Simulation summary

r2SCAN+rVV10 gives RuO4 adsorbed on bare Ta(110) (coverage 0.81 per nm², reacted: split into RuO (on Ta) and 3 × O (on Ta), 3 Ru-O bonds opened) a d_min(Ru_ads-Ta_surf) of 2.36 Å and a d_min(O_ads-Ta_surf) of 2.00 Å.